DFT results

When Ba5Cd2As4O2 (C2/m) is calculated with r2SCAN+rVV10, the volume per atom is 26.3 A^3/atom. When LaCoPdAs2 (P4/nmm) is calculated with r²SCAN, the La 5d orbital occupancy per atom is 2.2, the La 4f orbital occupancy per atom is 0.2, the DOS-weighted average of E − E_F over occupied La 4f states is -2.00 eV, the Co 3d orbital occupancy per atom is 8.0, the DOS-weighted average of E − E_F over occupied Co 3d states is -1.76 eV and the Pd 4d orbital occupancy per atom is 9.3. We ran HSE on Cs3K(NO3)2 (P-3m1) and found that its size of the largest magnetic moment inside any nitrogen atomic sphere is 0.28 μB and its size of the largest magnetic moment inside any oxygen atomic sphere is 0.10 μB. We ran r2SCAN+U on U(PO4)F (Pnma, #62) and found that its U 6d orbital occupancy per atom is 1.3, its uranium 6d band centre (filled states only, valence band top at zero) is -5.53 eV, its U 5f orbital occupancy per atom is 2.6, its uranium 5f band centre (filled states only, valence band top at zero) is -0.95 eV, its P 3p orbital occupancy per atom is 1.0 and its phosphorus 3p band centre (filled states only, valence band top at zero) is -6.55 eV. We ran r2SCAN+U+rVV10 on CsPb2MnCl8 (P-1, #2) and found that its m_e* is 39.00 m₀. We ran r²SCAN on Ni12Ga3Al (P4/mmm, #123) and found that its Ni–Al nearest-neighbor distance is 2.49 Å, its smallest nickel–nickel separation d_min is 2.49 Å and its Ni–Ga nearest-neighbor distance is 2.50 Å. When PtInTe (Pca2_1, #29) is calculated with r²SCAN, the Pt 5d orbital occupancy per atom is 9.0, the DOS-weighted average of E − E_F over occupied Pt 5d states is -3.21 eV, the In 5s orbital occupancy per atom is 1.3, the DOS-weighted average of E − E_F over occupied In 5s states is -4.95 eV, the In 5p orbital occupancy per atom is 1.8 and the Te 5s orbital occupancy per atom is 1.8. We ran r²SCAN on zinc metagermanate (C2/c, #15) and found that its ratio of bulk modulus to shear modulus is 2.11, its longitudinal speed of sound is 5.52 km/s, its S-wave velocity V_S is 2.98 km/s, its Debye sound velocity v_D is 3.32 km/s, its θ_Debye is 442 K and its minimum lattice thermal conductivity is 1.3 W m-1 K-1. When K2AsH (Cmcm) is calculated with r2SCAN+rVV10, the formation energy is -0.48 eV/atom. When Sr2CuAg3 (Fmmm) is calculated with r²SCAN, the color coordinate L* is 83, the a* is -4, the CIE b* is 5 and the C*_ab is 6. When CuZn(SeO3)2 (P2_1/c, #14) is calculated with r2SCAN shifted to the HSE06 gap, the index of refraction at 589 nm along a principal axis tilted 18° from a is 2.03, the refractive index n along [010] at λ = 589 nm is 2.03 and the RI at 589 nm (16° from the c axis) is 2.16. We ran r2SCAN+rVV10 on NaGaCl3 (P21/c) and found that its size of the Ga NMR quadrupolar coupling C_Q is 40.2 MHz and its highest nuclear quadrupole resonance frequency of gallium is 20.3 MHz.